We ran r2SCAN+rVV10 on NaLi2InBr6 in R3 and found that its energy separation ΔE to the next valence band is 0.00 eV.
We ran r2SCAN+rVV10 on AgCd2AlTe4 in I-42m and found that its energy separation ΔE to the next valence band is 0.04 eV.
When TlScSeS in R3m is calculated with r2SCAN+rVV10, the energy separation ΔE to the next valence band is 0.63 eV.
When Rb4Ru2OCl10 in I4/mmm is calculated with r2SCAN+rVV10, the energy separation ΔE to the next valence band is 0.00 eV.
When Y2ScIn3Se6 in C2/m is calculated with r2SCAN+rVV10, the energy separation ΔE to the next valence band is 1.56 eV.
We ran DFT (r2SCAN) on Li4PTe in P-1 and found that its energy separation ΔE to the next valence band is 0.08 eV.
When TlScS2 in P6_3/mmc is calculated with DFT (r2SCAN), the energy separation ΔE to the next valence band is 0.83 eV.
We ran r2SCAN+rVV10 on K2RaSnTe4 in I-42m and found that its energy separation ΔE to the next valence band is 0.20 eV.
When SrNdIO6 in P-31c is calculated with DFT (r2SCAN), the energy separation ΔE to the next valence band is 0.00 eV.
When CaLaAsTe in R3m is calculated with r2SCAN+rVV10, the energy separation ΔE to the next valence band is 0.00 eV.
When BaEr2Se4 in Pnma is calculated with r2SCAN+rVV10, the energy separation ΔE to the next valence band is 0.03 eV.
We ran r2SCAN+rVV10 on Na2PmHoSe4 in P2/m and found that its energy separation ΔE to the next valence band is 0.00 eV.
When Ra3Sc2S6 in I4/mmm is calculated with r2SCAN+rVV10, the energy separation ΔE to the next valence band is 0.07 eV.
When CuCo4GaS8 in F-43m is calculated with DFT (r2SCAN), the energy separation ΔE to the next valence band is 0.00 eV.
When As2Se2Cl in P-1 is calculated with r2SCAN+rVV10, the energy separation ΔE to the next valence band is 0.24 eV.
We ran r2SCAN+rVV10 on C22H8F8I4 in P-1 and found that its energy separation ΔE to the next valence band is 0.28 eV.